DFT results

* molybdenum phosphide [No. 187], Os diffusion by exchange with a vacancy, on the P sublattice, in a pair with one P vacancy: r²SCAN Bader charge of Os (at the transition state) -0.39 e, magnetic moment of Os (at the transition state) 0 μB, relaxation volume (at the transition state) 3.7 Å³, shortest Os-P distance (at the transition state) 2.22 Å, shortest Os-Mo distance (at the transition state) 2.45 Å
* titanium trialuminide [No. 139], Os_Al, lowest-energy inequivalent site: r²SCAN Bader charge of Os -3.84 e, magnetic moment of Os 0 μB, relaxation volume -2.6 Å³, shortest Os-Al distance 2.69 Å, shortest Os-Ti distance 2.78 Å